At the OFR2 level, hexagonal calcium nickel silicide CaNi3Si2 (space group P6/mmm) shows an electronic density of states near the Fermi level (within about 0.2 eV) of 0.622 states/eV per atom.
At the GGA-PBEsol level, monoclinic Cu2CdPbS3Te (space group Cm) shows a theoretical band gap of 0.00 eV.
At the HSE06@PBE level, monoclinic CdAlInS2Te2 (space group C2) shows a theoretical band gap of 1.87 eV.
According to SevenNet-l3i5+D3(BJ) (machine-learned potential), monoclinic scandium silver selenide ScAgSe2 (space group C2/m) has a lowest optical-branch frequency at the BZ center (negative for an imaginary mode) of 37.12 cm⁻¹.
According to GGA-PBEsol, trigonal TlNO2 (thallium(I) nitrite) (space group P3121) (-2.4% (0001) biaxial strain) has a theoretical band gap of 1.14 eV.
According to HSE06 hybrid DFT, IrGe4 (space group P3121) (+1% uniaxial strain along [11-20]) has a volume of 17.4 Å3/atom.
According to rev-vdW-DF2, triclinic C16H4Cl4N4 (space group P-1) (at p = 6 GPa) has a theoretical band gap of 1.35 eV.
At the SG4 level, BeCd3S2Te2 (space group R3m) shows a polycrystalline shear modulus in the Voigt-Reuss-Hill approximation of 16.79 GPa, a VRH Young's modulus of 45.58 GPa, a c11 of 78.38 GPa, a c12 of 37.66 GPa, a c13 of 37.30 GPa and a c33 of 100.8 GPa.
At the GGA-PBEsol level, orthorhombic intermetallic Ta2NbW5 (space group Cmmm) shows a Debye temperature from elastic constants of 339.2 K.
According to rVV10, C2H6Te6 (space group P21/c) has an electronic density of states near the Fermi level (within about 0.4 eV) of 0.246 states/eV per atom.
At the rVV10 level, monoclinic C3HClTe3 (space group P21/c) (at p = 2 GPa) shows a volume of 20.9 Å3/atom.
According to GAM, rhombohedral mercury zinc sulfide Hg3Zn2S5 (space group R3m) has an E_f of -0.21 eV atom⁻¹.
According to HSE06+D3, monoclinic C20H28Br2O4 (space group P21/c) (at p = 2 GPa) has a lattice constant a of 6.688 Å, a length of lattice vector b of 13.11 Å, a unit-cell parameter c of 11.11 Å, a ρ of 1.794 g/cm^3, a mean nearest-neighbour distance of 1.189 Å and a d_min(Br–first shell) of 1.868 Å.
According to GGA-PBEsol, tetragonal Fe5BGe2 (space group I4/mcm) has a lattice constant a of 8.820 Å, a unit-cell parameter c of 4.470 Å, a ρ of 8.315 g/cm^3, a mean nearest-neighbour distance of 2.226 Å, a d_min(Fe–first shell) of 2.173 Å and a longest Fe–X distance (X = first-shell neighbor) of 2.364 Å.
According to rVV10, C16H48Ge4In2P2 (space group P-1) has a volume of 10.2 Å3/atom.
According to PET-MAD-S 1.6 (machine-learned potential), tetragonal palladium germanide Pd2Ge (space group P4/nmm) (+1.2% (001) biaxial strain) has a strain energy of 3.201 meV/atom and a mean in-plane normal stress in the tension-positive convention of 2.711 GPa.